Within DFT-r2SCAN, VCoIr (space group P6<sub>3</sub>/mmc) is found to have an average net Bader charge per V atom of 1.24 e, an average net Bader charge per Co atom of -0.16 e and an average net Bader charge per Ir atom of -1.08 e.